Simulation summary

Formula & Space group & Functional & Remark & Result \\
\hline
GeS4Sn2Zn & Pm, monoclinic & rVV10 & - & hole effective mass (harmonic mean over directions) 1.097 m₀; shear modulus (VRH average) 13.29 GPa; Hill-averaged Young's modulus 34.31 GPa; Poisson's ratio (Voigt–Reuss–Hill average) 0.290 \\
ZnTiF6 & Fm-3m & GLLB-SC & doubtful & hole effective mass (harmonic mean over directions) 1.058 m₀ \\